Crystal	Space group	Case	Method	Remark	Result
outdiffusion of nitrogen at the Al₃Ti(110) surface with Al termination	-	initial state: most stable subsurface site down to 2.15 Å, final state: most stable surface site, 1.4 N atoms nm⁻²	RPBE + harmonic transition-state theory on rescaled rev-vdW-DF2 geometries and vibrations	not checked against measurements	log10 of the rate constant in s⁻¹ (200 °C) 2.9; log10 of the rate constant in s⁻¹ (300 °C) 4.6; log10 of the rate constant in s⁻¹ (400 °C) 5.8
SiO2 on 4H-SiC(1-100)	-	Si atom (bonded to 2 O at 1.63 to 1.69 Å and 1 C at 2.15 Å; 2.6 Å from the defect's centre; 1.5 Å into the amorphous SiO2 from the interface) at interstitial C (charge 0; 0.9 Å into the 4H-SiC from the interface) in a stack	PBEsol ΔSCF on HSE06 geometries	atoms' shifts narrowly missed their lab check; one small model of the interface; includes a wider rearrangement of the stack; atoms move off their sites; the frozen core made Si's shifts 12% too large in test molecules	core-level Si 2p binding-energy shift (relative to the same atom without the defect) -0.53 eV; initial-state part of the Si 2p shift (relative to the same atom without the defect) -0.46 eV; final-state (screening) part of the Si 2p shift (relative to the same atom without the defect) -0.07 eV
initially bare α-MoO3(010), after adsorbing 3.1 HBr per nm²	-	1.29 nm² cell	r²SCAN+rVV10	a rebuilt layer, which a real surface needn't reach; the slab may be too thin	number of broken back bonds in the cell 5
wurtzite ZnO	P63mc	Ag on Zn's site next to N on O's site, charge 0, spin 1, about C1 symmetry	DD-PBE0 on HSE06 geometries	the ground state is unsure	net spin on all the Ag atoms 0.44 electrons; net spin on all the N atoms 1.02 electrons; net spin on all the O atoms 0.42 electrons; net spin on all the Zn atoms 0.12 electrons
rock-salt MgO	-	N_O-B_Mg complex, charge -1, spin 1/2, about Cs symmetry, nucleus: O with 1 B at 1.50 Å and 5 Mg at 2.10 to 2.35 Å, 1.5 Å from the atom with the most spin	PBEsol on HSE06 geometries	this charge is never the stable one	isotropic ¹⁷O hyperfine coupling a -106 MHz; axial ¹⁷O hyperfine coupling b (A∥ = a + 2b) -6.16 MHz; quadrupole coupling eQVzz/h of ¹⁷O -3.85 MHz; net spin on the atom (in its Voronoi cell) 0.051 electrons
bulk GaN (P63mc) in which indium occupies 6.25% of the gallium positions (impurity density 2.7×10²¹ cm⁻³)	-	neutral dopants on a regular lattice, r2SCAN cell of the dopant-free crystal, SOC off	r²SCAN	not checked against measurements	shift of the valence band edge on doping (aligned at the host's cores) 0.071 eV; spectral weight kept by the valence band edge 90 %; share of the valence band edge on In 4.5 %; shift of the conduction band edge on doping (aligned at the host's cores) -0.067 eV; spectral weight kept by the conduction band edge 99 %; share of the conduction band edge on In 5.1 %
diamond cubic Si	-	Te_Si-Ge_Si complex, charge +1, spin 1/2, about C3v symmetry, nucleus: Si with 4 Si at 2.35 to 2.36 Å, 3.61 Å from the atom with the most spin, mean of 3 alike	DD-PBE0 on HSE06 geometries	probably depends on the cell's size; sensitive to the k-mesh	net spin on the atom (in its Voronoi cell) 0.008 electrons
bare monoclinic HfO2(-111)	-	N atom (bonded to 2 C and Zr; one of 2 alike) of intact adsorbed Zr(NMe2)4, coverage 0.76 per nm²	PBEsol ΔSCF on r²SCAN+rVV10 geometries	its lab check passed, but had no case like this	core-level N 1s binding energy (from the vacuum level of the adsorbate-free surface, calibrated to one measured line) 402.64 eV
Al,Nb-codoped polar orthorhombic HfO₂ (Pca2₁) with 6.25% Al and 6.25% Nb on the cation sites	-	biaxially strained (0%) (001) film, single Hf₂₈Al₂Nb₂O₆₄ SQS, coherent polarization reversal, O-crossing path through Pbcm (cation planes traversed)	r²SCAN+rVV10	this method missed its lab check; real films switch at far lower fields	intrinsic coercive field from the path's steepest slope (forward) 16.1 MV/cm; intrinsic coercive field from the path's steepest slope (backward) 16.1 MV/cm
one Zr atom on suspended single-layer 1H-MoTe₂ containing one Mo vacancy	-	-	RPBE on r²SCAN+rVV10 geometries	not checked against measurements; a trap on the path costs more to leave; leaving the opening costs more	barrier to pass through the sheet from where it lands 0.65 eV
a-InGaZnO (In:Ga:Zn = 1:4:1)	-	In atom (with a share of the trapped electrons; neighbours O at 2.07, 2.18, 2.34 and 2.47 Å; nearest metal Ga at 2.64 Å; 1.81 Å from the defect) at an O vacancy (charge 0; the missing O was bonded to 1 In, 1 Ga and 1 Zn; nearest metals Ga at 1.5 Å, In at 1.8 Å, Zn at 2.5 Å, Ga at 3.3 Å and Ga at 3.5 Å)	HSE06 on r²SCAN geometries	such values missed their lab check, which had only other elements; a learned potential made the glass	quadrupole coupling C_Q of ¹¹⁵In -398 MHz; field-gradient asymmetry η 0.70
monoclinic Ga₂O₃	-	Mg_Ga-C_O complex, charge +2, spin 1/2, on the O site with 3 Ga at a mean 1.91 Å and the Ga site with 6 O at a mean 2.00 Å, about C1 symmetry, nucleus: Ga with 4 O at 1.79 to 1.94 Å, 2.67 Å from the atom with the most spin	PBEsol on HSE06 geometries	-	quadrupole coupling eQVzz/h of ⁶⁹Ga 36.7 MHz; net spin on the atom (in its Voronoi cell) 0.009 electrons